First-principles data

Q: What does r2SCAN+D3(BJ) give for C4H16B5NO11 (P1) (+0.75% biaxial strain in the (001) plane) (remark: doubtful: the cell isn't fully relaxed)?
A: The calculated E_gap is 6.1 eV.